First-principles data

r2SCAN meta-GGA run on rock-salt MnSe, for T = 300 K finished: median MFP of heat-carrying phonons = 11 nm, median group velocity of heat-carrying phonons = 2.5 km s⁻¹, median lifetime of heat-carrying phonons = 3.8 ps
r2SCAN meta-GGA run on HoAuIn in P-62m finished: ωp (E ∥ a) = 1.7 eV, plasma frequency ωp along c = 5.5 eV